We ran DFT (r2SCAN) on a Co(Ag) center in trigonal ordered Rb0.5K0.5AgTe (P-3m1, no. 164) (1 in 8) and found that its net spin moment of the cell is 2 μB and its largest spin moment on one atom is 1.937 μB.

We ran PBEsol+U on a Zr(Bi) center in tetragonal zircon bismuth vanadium tetraoxide (I41/amd, no. 141) (1 in 6) and found that its net spin moment of the cell is 1.001 μB and its largest spin moment on one atom is 0.439 μB.

When a V(In)[0] center (site 2 of 6) in monoclinic ordered In0.75Ga0.125Al0.125N (Cm, no. 8) (32-atom cell) is calculated with DFT (r2SCAN), the net spin moment of the cell is 3 μB and the largest spin moment on one atom is 0.695 μB.

When a neutral F interstitial in KNbO3 (Amm2) (30-atom cell) is calculated with DFT (LDA), the net spin moment of the cell is 1 μB and the largest spin moment on one atom is 0.433 μB.

We ran r²SCAN+rVV10 on a Mo(Cu) center in tetragonal CuO (copper monoxide) (P42/mmc, no. 131) (1 in 16) (remark: doubtful: the cells may be in different spin or electronic states, so their differences needn't come from the stated change) and found that its net spin moment of the cell is 2.254 μB.

When a Ge(Ga) center (next to 1 Ga and 3 Se) in trigonal ordered In0.25Ga0.75Se0.5S0.5 (P-3m1, no. 164) (1 in 18) is calculated with DFT (LDA) (remark: doubtful), the net spin moment of the cell is 0.241 μB and the largest spin moment on one atom is 0.046 μB.

We ran PBEsol+SOC on a Fe(Mn) center in tetragonal TiMnO4 (I-4m2, no. 119) (1 in 5) and found that its net spin moment of the cell is 15.96 μB, its largest spin moment on one atom is 3.032 μB and its largest orbital moment on one atom, in size is 0.024 μB.

When In substituting for Si in Li4Ca2MgSi2N6 (C2/m) (1 in 4) is calculated with vdW-DF-cx (remark: doubtful: the moment doesn't fit the electron count, so bands are partly filled on this k-mesh), the net spin moment of the cell is 0.658 μB and the largest spin moment on one atom is 0.113 μB.

When a v(W)[0] center (site 2 of 2) in trigonal VW2TaS8 (P3m1, no. 156) (36-atom cell) is calculated with DFT-PBEsol (remark: doubtful), the net spin moment of the cell is 2.655 μB.

We ran DFT (r2SCAN) on a neutral Zn vacancy (site 3 of 7) in MgZn7O8 (Cm) (32-atom cell) and found that its net spin moment of the cell is 1.993 μB and its largest spin moment on one atom is 0.404 μB.

When a B(Ge) center (site 2 of 3) in trigonal Ge3Zr2TiO9 (P3, no. 143) (1 in 9) is calculated with DFT-PBEsol, the net spin moment of the cell is 1 μB and the largest spin moment on one atom is 0.192 μB.

We ran DD-r²SCANH on a Li(Zn) center (site 4 of 6) in trigonal Zn6S3Se2Te (P3m1, no. 156) (1 in 18) (remark: doubtful) and found that its net spin moment of the cell is 0.000 μB and its largest spin moment on one atom is 0.094 μB.